First-principles data

HSE06-D3(BJ)//r2SCAN+rVV10 predicts that the reaction [C2H3O2]* + Hf(OiPr)4 → OiPr* + [C2H3O2]Hf(OiPr)3 (Hf(OiPr)4 = tetraisopropoxohafnium) at a full inhibitor layer of acetic acid (bound by AcOH + NH2* → C2H3O2* + NH3; 4.3 per nm²), less one molecule per cell, on amorphous Si3N4 with 4.3×10¹⁴ cm⁻² NH2 and 4.3×10¹⁴ cm⁻² NH (1.16 nm² surface unit cell) (remark: not checked against measurements; from a constrained structure, not a true saddle; its edge-sharing tetrahedra may be unusually reactive; one patch of a glass that a learned potential made; the slab has a lower form) has a transition-state energy (relative to the separated reactants) of 0.84 eV.
ωB97X-D3(BJ) gives gaseous CS⁻ (doublet, anion of: carbon monosulfide) a C-S distance of 1.615 Å.
DFT-HSE06 gives substitutional nickel in diamond cubic elemental silicon (Fd-3m) (charge -2, spin 1, about C3v symmetry, nucleus: Ni with 4 Si at 2.25 to 2.26 Å, part of the defect and with the most spin) (remark: not checked against measurements) a quadrupole coupling eQVzz/h of ⁶¹Ni of -37.6 MHz and a field-gradient asymmetry η of 0.00.
PBEsol on rescaled r2SCAN geometries gives a freestanding 0.67-nm-thick (111)-oriented thin film of iridium (Ir) (Fm-3m) (slab of 3 atomic layers, ordered H adlayer (7.8 atoms/nm²) on the top surface, 300 K, transport along [1-21]) (remark: not checked against measurements) a ballistic conductance per width of 13.6 G₀/nm, a ballistic conductance per cross-sectional area of 1.59 ×10¹⁵ S/m², a ratio to the bulk's ballistic conductance per area of 0.784, a ratio to the bulk's conductivity (at the same constant relaxation time) of 0.634 and a ratio to the clean film's ballistic conductance (along the same crystal direction) of 0.763.
ωB97M-V/SMD//B3LYP-D4 gives acid-promoted hydrolysis of the Zr–N linkage in Zr(OH)3-NH2, a molecular model of surface-oxidised zirconium nitride, by H3O⁺ in the aqueous phase (extra explicit H2O: 3, etchant: 1 mol/L, reaction type: hydrolysis) (remark: this method missed its lab check; includes the metal's uptake of water; the metal may hold too few waters) a Gibbs energy of the reactant complex relative to the separated reactants (25 °C) of -127.4 kJ/mol, a Gibbs energy of the transition state relative to the separated reactants (Zr-N breaks, 25 °C) of -73.1 kJ/mol and a Gibbs energy of the product complex relative to the separated reactants (25 °C) of -112.5 kJ/mol.
r2SCAN+rVV10 gives the reaction [C4H9O3P]H* + MoO2Cl2 → [C4H9O3P]MoOCl2(OH)* at a full inhibitor layer of butylphosphonic acid (bound by BuPO3H2 + OH* → PC4H10O3* + H2O; 5.4 per nm²) on amorphous Al2O3 with 7.2 OH per nm² (1.11 nm² cell) (remark: an unconfirmed saddle; one patch of a glass that a learned potential made; the reference layer relaxed to a lower form; the slab has a lower form) a reacting H-O distance at the transition state (shorter of two) of 1.16 Å, a reacting H-O distance at the transition state (longer of two) of 1.30 Å and a reacting Mo-O distance at the transition state of 2.17 Å.
DFT-HSE06 gives Pca2₁ Hf0.5Zr0.5O2 with Y on 6.25% and Ta on 6.25% of the cation sites (stress-free, one Hf14Zr14Y2Ta2O64 SQS, monodomain, 1 = long axis, 3 = polarization direction with fluorite as the nonpolar reference) (remark: not checked against measurements) an elastic constant C44 of 92 GPa, an elastic constant C55 of 84 GPa and an elastic constant C66 of 125 GPa.
RPBE//r2SCAN+rVV10 predicts that initially clean m-HfO2(-111) after O → 2 Br exchange at 5.3 O sites per nm² (surface unit cell of 1.31 nm²) (remark: a rebuilt layer, which a real surface needn't reach) has a shift of the vacuum level from the unmodified surface (against the potential deep in the slab) of 1.55 eV.
transition-state theory on optB88-vdW//r2SCAN+rVV10 gives MoCl5 adsorbed on a full inhibitor layer of acetic acid (bound by AcOH + OH* → C2H3O2* + H2O; 4.1 per nm²) on amorphous TiO2 with 4.1 OH per nm² (1.46 nm² cell, gas at 10 Pa) (remark: not checked against measurements; one patch of a glass that a learned potential made; with estimated vibrations) a log10 of the equilibrium fractional coverage by the intact molecule, ignoring reactions (400 °C) of -6.6.
PBE0-D3(BJ) predicts that gaseous Ga(allyl)Me2 has a shortest Ga-C distance (centre to ligand) of 1.960 Å, a longest Ga-C distance (centre to ligand) of 3.221 Å, an intrinsic atomic orbital charge on the central Ga of 0.92 e and a Bader charge on the central Ga of 1.31 e.
ωB97M-V/C-PCM//B3LYP-D4 with no outer waters and a literature proton hydration energy predicts that the aqueous deprotonation C4H6NO4⁻ → C4H5NO4²⁻ + H⁺ (ligand, in any protonation state: L-aspartate) (remark: the same calculation in ωB97M-V/SMD missed its lab check) has a pKa at 25 °C of 14.1.
scalar-relativistic LDA predicts that an isolated Zr⁰–Pt⁰ atom pair (lowest-energy electronic solution found, head-on encounter, energy as E_CM) (remark: not checked against measurements) has a distance of closest approach (at 300 eV) of 0.951 Å, a distance of closest approach (at 1000 eV) of 0.719 Å and a distance of closest approach (at 3000 eV) of 0.526 Å.
r2SCAN+rVV10 predicts that ZrCp(NMe2)3 adsorbed on dried amorphous SiO2, with strained, exposed Si and 1.4 free OH per nm² (non-dissociative adsorption, θ = 0.69 nm⁻²) (remark: this method missed its lab check; partly dissociated, with a bond stretched by over 18%; one small patch, and a learned potential made the glass; the surface is metastable, as it has a lower form; at best metastable, as a reacted form is lower in r2SCAN+rVV10) has an adsorption energy (negative if bound) of -3.48 eV.
DFT-r2SCAN predicts that a Zn atom (neighbours O at 1.92, 1.93 and 2.02 Å; H at 1.87 Å; nearest metal Ga at 2.93 Å; 1.87 Å from the defect) at an O vacancy holding one H (charge +1; as H on metal; the missing O was bonded to 2 In and 2 Zn; nearest metals Zn at 1.9 Å, In at 2.0 Å, In at 2.4 Å, Zn at 2.5 Å and Zn at 3.8 Å) in amorphous InGaZnO4 (a-InGaZnO4) (remark: not checked against measurements; a learned potential made the glass; without the cell's charged background, about 0.2 eV higher per unit of positive charge; with the core hole its sign may differ) has an initial-state Zn 1s binding-energy shift (relative to its element's mean in the defect-free film) of 0.52 eV and an initial-state Zn 1s binding-energy shift (relative to the same atom without the defect) of 0.80 eV.
transition-state theory on r2SCAN+rVV10 predicts that the reaction Al-O + H2O → Al-OH + H-O of one molecule with one Al-O bond in non-crystalline MgAl2O4 (one site chosen for a low-lying TS, bond length 1.84 Å, attacked Al neighbors: 5 O, leaving O neighbors: 2 Al + 1 Mg, angles to the bond: 94°, 141°) (remark: not checked against measurements; a learned potential made the glass; other bonds change too; the search is unsure in glasses with a metal; includes the molecule's move from another atom, where it may react more easily; leaves out any barrier to the bond's final parting; no tunnelling or back reaction) has a log10 of the rate constant in s⁻¹ (once the molecule is beside the bond, 400 °C) of 9.7 and a log10 of the rate constant in s⁻¹ (once the molecule is beside the bond, 900 °C) of 11.1.
r2SCAN with half a core hole gives an O atom (neighbours Ga at 1.90 Å (which has 4 O), Zn at 1.92 Å (4 O), Zn at 2.03 Å (4 O), Zn at 2.09 Å (5 O)) in amorphous In-Ga-Zn-O (In:Ga:Zn = 1:3:6) (quenched sample no. 3, free of defects, convolved with a 1 eV broadening function, energies calibrated on the observed peak of ZnO) (remark: such values missed their lab check; a learned potential made the glass) an onset of the O K-edge absorption (where the cross-section reaches 0.25 Mb) of 532.28 eV, a centroid of the O K-edge absorption (over 528 to 548 eV) of 539.09 eV, a peak energy of the O K-edge absorption (1st of 3 peaks) of 534.5 eV, a peak energy of the O K-edge absorption (2nd of 3 peaks) of 538.2 eV and a peak energy of the O K-edge absorption (3rd of 3 peaks) of 539.6 eV.
PBE0-D3(BJ) gives gaseous SiBr2I2 a Si-Br distance of 2.20 Å and a Si-I distance of 2.42 Å.
DFT-r2SCAN gives N-doped amorphous In-Ga-O (one N_O, In:Ga = 2:1) (charge +1, as N bonded to an O, with O bonded to Ga at 1.81 Å, and N bonded to Ga at 1.95 Å, In at 2.20 Å, In at 2.22 Å) (remark: a learned potential made the glass) a O-N bond length of 1.484 Å, a highest harmonic wavenumber of the defect's atoms, with the host held of 877 cm-1, a Bader charge of that O of -0.86 e and a Bader charge of that N of -0.90 e.
transition-state theory on rev-vdW-DF2//r2SCAN+rVV10 gives the reaction [C5H7O2]* + Ru(cymene)(chd) → [C5H7O2]Ru(cymene)* + chd (Ru(cymene)(chd) = (1,3-cyclohexadiene)(p-cymene)ruthenium) at a full inhibitor layer of acetylacetone (enol) (bound by Hacac → C5H7O2* + ½ H2; 2.5 per nm²) on bare Ru(0001) surface (surface cell area 1.57 nm², p = 10 Pa) (remark: not checked against measurements; from a constrained structure, not a true saddle; the products lie above the transition state; with estimated vibrations) a log10 of the rate constant of the reaction from the adsorbed state in s⁻¹ (250 °C) of -9.9.
transition-state theory on rev-vdW-DF2//r2SCAN+rVV10 predicts that the reaction Ru(EtCp)(dmpd) → C14H19Ru* + H* (by C-H scission, on the surface's metal atoms; Ru(EtCp)(dmpd) = (2,4-dimethylpentadienyl)(ethylcyclopentadienyl)ruthenium) on bare TiN(100) (1.16 nm² cell, gas at 10 Pa) (remark: this method missed its lab check on sticking probabilities; assumes that the H is carried off; its electronic state is in doubt) has a log10 of the net rate per site in s⁻¹, ignoring competing reactions (150 °C) of -9.1, a log10 of the net rate per site in s⁻¹, ignoring competing reactions (250 °C) of -7.7, a log10 of the net rate per site in s⁻¹, ignoring competing reactions (350 °C) of -6.6 and a log10 of the net rate per site in s⁻¹, ignoring competing reactions (450 °C) of -5.8.
ωB97M-V//ωB97X-D3(BJ) gives gaseous MoClBr4 (name: tetrabromochloromolybdenum) a Mo 4d share of the extra electron's orbital in the relaxed anion of 63 %, a Br 4p share of the extra electron's orbital in the relaxed anion of 26 %, a Cl 3p share of the extra electron's orbital in the relaxed anion of 8 % and a root-mean-square radius of the extra electron's orbital in the relaxed anion of 1.8 Å.
LDA on r2SCAN+rVV10 geometries gives a polar Pca2_1 Hf0.5Zr0.5O2(001) slab between the (110) faces of two tungsten electrodes shorted together (film thickness 8 cation layers, ordered cations, bcc W constrained to the film's in-plane lattice, abrupt junctions, one domain, P vs. cubic fluorite, N inserted at the top interface at 1/2 per cation of the last plane) (remark: not checked against measurements; such voltages were far off in lab checks, mostly with the wrong sign) a built-in voltage (top electron barrier minus bottom, at zero displacement field) of 0.07 V.
PBE0-D4//rev-vdW-DF2 gives solid C3H9B3Cl3N3 (SMILES CN1B(Cl)N(C)B(Cl)N(C)B1Cl) (molecular crystal, sp. gr. P-1, Z(primitive) = 4) (remark: the same calculation in rev-vdW-DF2 missed its lab check on differences between like compounds; melting and decomposition are ignored) a log10 of the vapor pressure in Pa (25 °C) of 0.9, a log10 of the vapor pressure in Pa (50 °C) of 2.1, a log10 of the vapor pressure in Pa (100 °C) of 3.8, a log10 of the vapor pressure in Pa (150 °C) of 5.2 and a sublimation temperature at a vapor pressure of 1 Torr of 325 K.
DFT-r2SCAN predicts that substitutional Te on the Rh site at the (111) intrinsic stacking fault in elemental rhodium (Rh) (Fm-3m) (remark: not checked against measurements) has a segregation energy (on the site nearest the fault plane, negative if bound) of -0.096 eV.